Computed values

orthorhombic In2NbO5 (space group Pbcn); r2SCAN meta-GGA; density: 6.08 g/cm³; signed distance to the hull of all other phases (positive above): 56 meV per atom; cohesive energy per atom: 5.39 eV atom⁻¹
tetragonal Tl2NiF6 (space group P42/mmc); HSE06 hybrid DFT; volume: 16.5 Å^3/atom
tetragonal BeB2O4 (space group I-4); r2SCAN meta-GGA; G: 172 GPa; modulus of elasticity: 412 GPa
trigonal Cs7Sc4VS12 (space group P3m1); HSE06 hybrid DFT; formation enthalpy: -1.61 eV atom⁻¹
Fe4Co4Si3 (space group I-4m2); r2SCAN meta-GGA; G: 109 GPa; modulus of elasticity: 281 GPa
Ta3AgSi (space group P21/m); r2SCAN meta-GGA; magnetization M: 0.00 μB/atom
Sc2SeS2 (space group C2/m); r2SCAN meta-GGA; G: 40 GPa; modulus of elasticity: 99 GPa
triclinic CrNbRuSe6 (space group P-1); r2SCAN+rVV10; volume: 21.2 Å^3/atom